DFT results

C₁₈H₁₄O₂Se₂ [P1̄], lattice fixed to that of C₁₈H₁₄O₂S₂
functional: r2SCAN+rVV10
hole mass (harmonic mean over directions): 1.339 m_e